Calculated properties

Formula & System & Method & Remark & N↑ − N↓ in the atom's Voronoi cell [electrons] \\
\hline
c-elemental silicon & complex of an oxygen interstitial and a carbon interstitial, charge +1, spin 1/2, about Cs symmetry, nucleus: Si with 4 Si at 2.32 to 2.36 Å, 3.42 Å from the atom with the most spin, mean of 2 alike & DD-PBE0 on HSE06 geometries & sensitive to the k-mesh & 0.039 \\